First-principles data

formula	case	functional	remark	net growth per cycle (GPC) of Ni at 100 °C [atoms/nm²]	net growth per cycle (GPC) of Si at 100 °C [atoms/nm²]	net growth per cycle (GPC) of Ni at 200 °C [atoms/nm²]	net growth per cycle (GPC) of Si at 200 °C [atoms/nm²]	net growth per cycle (GPC) of Ni at 300 °C [atoms/nm²]	net growth per cycle (GPC) of Si at 300 °C [atoms/nm²]
Ni₂Si thermal ALD (Ni(CO)₄ → SiH₃Cl) on Ni-terminated delta-Ni₂Si(100) (b < a < c)	doses: 10 Pa for 2 s then 100 Pa for 10 s, with 5 s purges	a mean-field microkinetic model on RPBE//rev-vdW-DF2 (worse than guessing on published processes)	this model missed its lab check; growth from the precursor alone may be false; the model has no sink for the precursor's carbon, so any that stays limits growth; saturation is unsure, as dense layers rebuild the surface; unlimited, CVD-like growth from an endless supply of gas, off the film's composition, with solid C favoured	70	0.00	2000	3900	31000	62000